First-principles data

[rMS-RPBEl] InTl₂ [#139]: electronic DOS in a window of about ±0.2 eV centered on the Fermi energy = 0.445 states/eV per atom, Fermi-surface average of vF = 9.408 10⁵ m/s
[PBEsol+SOC] TiCoNiAl [Pmmm]: electronic DOS in a window of about ±0.2 eV centered on the Fermi energy = 0.809 states/eV per atom
[vdW-DF3-opt1] Sr2CdCu [R3m]: electronic DOS in a window of about ±0.2 eV centered on the Fermi energy = 0.718 states/eV per atom, Fermi-surface average of vF = 4.664 10⁵ m/s
[r2SCAN+SOC] CeCoGe₃ [#107], uniaxial ε_[100] = +1%, ε⊥ = 0: electronic DOS in a window of about ±0.2 eV centered on the Fermi energy = 1.230 states/eV per atom, strain-induced change in total energy = 1.133 meV per atom, longitudinal stress in uniaxial tension (+) or compression (−) = 1.871 GPa
[rVV10] Ge₃S₂Se₂Te₂ [#156]: electronic DOS in a window of about ±0.2 eV centered on the Fermi energy = 0.515 states/eV per atom
[PBEsol+SOC] HfRu₂Si₂ [#139]: electronic DOS in a window of about ±0.2 eV centered on the Fermi energy = 0.352 states/eV per atom
[LDA] In₄GaAsSb₄ [#160], at a pressure of 3 GPa: electronic DOS in a window of about ±0.2 eV centered on the Fermi energy = 0.046 states/eV per atom
[LDA] La2Al2Te [R-3m]: electronic DOS in a window of about ±0.2 eV centered on the Fermi energy = 0.418 states/eV per atom
[r²SCAN] Ti₃Ru₂In₃ [#189]: electronic DOS in a window of about ±0.2 eV centered on the Fermi energy = 0.733 states/eV per atom
[HSE06] Ca₃ZnO [#221]: electronic DOS in a window of about ±0.2 eV centered on the Fermi energy = 0.442 states/eV per atom
[r²SCAN] C15 TaV2 [Fd-3m]: electronic DOS in a window of about ±0.2 eV centered on the Fermi energy = 1.569 states/eV per atom
[GGA-PBEsol] InAl3N2As2 [Cm], on the lattice of GaAl3N2As2: electronic DOS in a window of about ±0.2 eV centered on the Fermi energy = 0.060 states/eV per atom
[BEEF-vdW] rutile vanadium(IV) oxide [#136]: electronic DOS in a window of about ±0.2 eV centered on the Fermi energy = 0.536 states/eV per atom, spin polarization near the Fermi level = 99.55 %, maximum atom-resolved spin moment = 1.074 μB
[HSE06] Ta₂NbRe [#225]: electronic DOS in a window of about ±0.2 eV centered on the Fermi energy = 0.699 states/eV per atom, Fermi-surface average of vF = 6.760 10⁵ m/s
[r²SCAN] RuPt2Zn [P4/mmm]: electronic DOS in a window of about ±0.2 eV centered on the Fermi energy = 0.866 states/eV per atom, Fermi-surface average of vF = 3.894 10⁵ m/s, direction-averaged Drude plasma frequency = 5.709 eV, in-plane Drude plasma frequency = 5.664 eV, ħω_p,c = 5.797 eV, ρ × λ (directional average) = 7.548 10⁻¹⁶ Ω m²
[r²SCAN] Ge₆SiC [#160], [0001] axis strained uniaxially by +0.5%: electronic DOS in a window of about ±0.2 eV centered on the Fermi energy = 0.059 states/eV per atom, strain-induced change in total energy = 0.277 meV per atom, longitudinal stress in uniaxial tension (+) or compression (−) = 0.929 GPa